Computed values

* Sc$_{6}$YLa (space group P$\bar{6}$m2, hexagonal): DFT-r2SCAN width of the hyperbolic frequency range 0.00 eV, mean interband ε″ (800–2500 nm) 32
* In$_{4}$Pd$_{4}$Sc$_{3}$ (space group Immm, orthorhombic): DFT-r2SCAN width of the hyperbolic frequency range 0.00 eV, mean interband ε″ (800–2500 nm) 53
* ZnRhSr (space group Pnma, orthorhombic): DFT-r2SCAN width of the hyperbolic frequency range 0.00 eV, mean interband ε″ (800–2500 nm) 28
* Mg$_{17}$Y$_{2}$ (space group R$\bar{3}$m, rhombohedral): DFT-r2SCAN width of the hyperbolic frequency range 0.00 eV, mean interband ε″ (800–2500 nm) 62
* ordered Zr$_{0.5}$Ti$_{1.5}$Pd (space group P4mm, tetragonal): DFT-r2SCAN width of the hyperbolic frequency range 0.00 eV, mean interband ε″ (800–2500 nm) 42
* Zn$_{7}$Ni$_{4}$Y$_{3}$ (space group C2/m, monoclinic): DFT-r2SCAN width of the hyperbolic frequency range 0.00 eV, mean interband ε″ (800–2500 nm) 47
* Sc2FeAu (space group P4/mmm): DFT-r2SCAN width of the hyperbolic frequency range 0.00 eV, mean interband ε″ (800–2500 nm) 14
* RuMnY$_{2}$Si$_{2}$ (space group P$\bar{4}$m2, tetragonal): DFT-r2SCAN width of the hyperbolic frequency range 0.00 eV, mean interband ε″ (800–2500 nm) 26
* GaRh$_{2}$Sc (space group P4/mmm, tetragonal): DFT-r2SCAN width of the hyperbolic frequency range 0.00 eV, mean interband ε″ (800–2500 nm) 37
* Sn$_{4}$SbTe$_{3}$ (space group I4/mmm, tetragonal): r²SCAN+rVV10 width of the hyperbolic frequency range 0.00 eV, mean interband ε″ (800–2500 nm) 49
* Y2Pd4ZnSi3 (space group P-4m2): DFT-r2SCAN width of the hyperbolic frequency range 0.00 eV, mean interband ε″ (800–2500 nm) 34
* Al$_{3}$PdMg$_{2}$ (space group R$\bar{3}$m, rhombohedral): DFT-r2SCAN width of the hyperbolic frequency range 0.00 eV, mean interband ε″ (800–2500 nm) 51